Simulation summary

splitting of CHCO* into co-products CH* and CO* on the (111) face of rhodium by RPBE//rev-vdW-DF2 → activation barrier from the adsorbed reactant 0.31 eV
conversion of cyclo[CH(SiH3)CHCHCHCH]* to cyclo[CH(SiH2)CHCHCHCH]* + H* over PtSi(011) (Si-terminated, axes chosen so that b < a < c) by rev-vdW-DF2 (remark: this method missed its lab check; DFT didn't follow the whole path) → activation barrier from the adsorbed reactant 0.46 eV, energy of the transition state relative to the gas-phase reactant -1.55 eV
SiH3Cl* dissociation to SiH3* + Cl* over Si-terminated TiSi(210) (lattice constants b < c < a) by optB88-vdW//rev-vdW-DF2 (remark: the same calculation in rev-vdW-DF2 missed its lab check) → activation barrier from the adsorbed reactant 0.04 eV, energy of the transition state relative to the gas-phase reactant -1.30 eV
elementary step SiI2CH3* + * → CH3* + SiI2* on Si-terminated TaSi2(10-12) by RPBE//rev-vdW-DF2 → activation barrier from the adsorbed reactant 0.96 eV
the reaction Mo(HI)NI2* → MoNI2* + HI* on Mo/N-terminated β-Mo2N(001) by RPBE//rev-vdW-DF2 (remark: a lower path, on which other bonds change too, may exist; only an estimate, as no saddle converged) → activation barrier from the adsorbed reactant 0.56 eV
dissociation of adsorbed CHC to adsorbed CH and C on the Ru(0001) surface with atomic iodine preadsorbed at a coverage of 5.9 nm⁻², simulation cell of 1.02 nm² in the surface plane by rev-vdW-DF2 (remark: this method missed its lab check on clean surfaces' barriers) → activation barrier from the adsorbed reactant 1.13 eV, reverse activation barrier from the separately adsorbed products 1.44 eV, energy of the transition state less that on the clean surface, both relative to the gas 1.26 eV
the reaction Ta(CH3)Cl* → TaCl* + CH3* on N-terminated ε-TaN(10-11) by rev-vdW-DF2 (remark: this method missed its lab check) → activation barrier from the adsorbed reactant 0.63 eV
the reaction Al(N(CH3)2)3I* → Al(N(CH3)2)2I* + N(CH3)2* on Al-terminated γ-TiAl(110) by optB88-vdW//rev-vdW-DF2 (remark: the same calculation in rev-vdW-DF2 missed its lab check) → activation barrier from the adsorbed reactant 0.61 eV
the reaction SiHOH* → SiOH* + H* on Si-terminated tetragonal MoSi2(112) by RPBE//rev-vdW-DF2 → activation barrier from the adsorbed reactant 0.72 eV
SiCH3(ads) → CH3(ads) + Si(ads) on Si-terminated CoSi2(111) by RPBE//rev-vdW-DF2 → activation barrier from the adsorbed reactant 1.77 eV
loss of one H atom from adsorbed RuHCl3 to the surface, forming RuCl3* and H*, on Al-terminated RuAl(100) by r²SCAN+rVV10//rev-vdW-DF2 (remark: the same calculation in rev-vdW-DF2 missed its lab check) → activation barrier from the adsorbed reactant 1.44 eV
dissociation of adsorbed C2H6 into adsorbed C2H5 and an adsorbed H atom on Si-terminated IrSi(011) (axes b < a < c) by r²SCAN+rVV10//rev-vdW-DF2 (remark: the same calculation in rev-vdW-DF2 missed its lab check) → activation barrier from the adsorbed reactant 0.86 eV, energy of the transition state relative to the gas-phase reactant 0.56 eV
CH2CHCH(ads) → CH2CHC(ads) + H(ads) on the Ir(111) surface by rev-vdW-DF2 (remark: this method missed its lab check) → activation barrier from the adsorbed reactant 0.31 eV
reaction MoCpN* → Mo(Cp)* + N* on Mo(111) by r²SCAN+rVV10//rev-vdW-DF2 (remark: the same calculation in rev-vdW-DF2 missed its lab check) → activation barrier from the adsorbed reactant 0.87 eV
elementary step SiICH2CHCH2* → SiCH2CHCH2* + I* on the Ni-terminated (100) surface of δ-Ni2Si (axes b < a < c) by RPBE//rev-vdW-DF2 → activation barrier from the adsorbed reactant 0.04 eV
the reaction Co(CH2CHCH2)(CO)2* → Co(CH2CHCH2)(CO)* + CO* on Co/Si-terminated CoSi(100) by rev-vdW-DF2 (remark: this method missed its lab check; the barrier may be too low, as DFT didn't follow the whole path) → activation barrier from the adsorbed reactant 0.22 eV
splitting of chemisorbed AlH(CH3)Cl into adsorbed Al(CH3)Cl and a hydrogen adatom on Al-terminated θ-CuAl2(001) by RPBE//rev-vdW-DF2 → activation barrier from the adsorbed reactant 0.49 eV, energy of the transition state relative to the gas-phase reactant -0.69 eV
Al(CH3)Cl(ads) → Al(CH3)(ads) + Cl(ads) on the Cu(111) surface by rev-vdW-DF2 (remark: this method missed its lab check; the saddle has no imaginary mode on a rigid slab) → activation barrier from the adsorbed reactant 0.26 eV
CH2CHC(ads) → CHCHC(ads) + H(ads) on the Ni(111) surface by rev-vdW-DF2 (remark: this method missed its lab check) → activation barrier from the adsorbed reactant 0.52 eV
dissociation of adsorbed cyclo[CH2CH2CH2CH2CH] into cyclo[CH2CH2CH2CHCH]* and H* on Ni/Si-terminated NiSi(111) by rev-vdW-DF2 (remark: this method missed its lab check) → activation barrier from the adsorbed reactant 1.30 eV
splitting of surface-bound SiH2N(C(CH3)(NCH3))(CH3) into surface-bound SiHN(C(CH3)(NCH3))(CH3) and one hydrogen adatom on the CsCl-type RuSi(110) face terminated by both ruthenium and silicon by optB88-vdW//rev-vdW-DF2 (remark: the same calculation in rev-vdW-DF2 missed its lab check) → activation barrier from the adsorbed reactant 0.46 eV
the reaction Al(N(CH3)3)* → Al* + N(CH3)3* on Al/Rh-terminated RhAl(110) by optB88-vdW//rev-vdW-DF2 (remark: the same calculation in rev-vdW-DF2 missed its lab check) → activation barrier from the adsorbed reactant 1.01 eV
the reaction C2H5* → CH3CH* + H* on Si-terminated Mo3Si(110) by rev-vdW-DF2 (remark: this method missed its lab check) → activation barrier from the adsorbed reactant 0.85 eV
the reaction H2* → 2 H* on Al/Ni-terminated NiAl(110) precovered with 12.8 Al per nm², 0.94 nm² cell by rev-vdW-DF2 (remark: this method missed its lab check on clean surfaces' barriers) → activation barrier from the adsorbed reactant 0.97 eV, reverse activation barrier from the separately adsorbed products 1.10 eV, energy of the transition state relative to the gas-phase reactant 0.92 eV, energy of the transition state less that on the clean surface, both relative to the gas 0.75 eV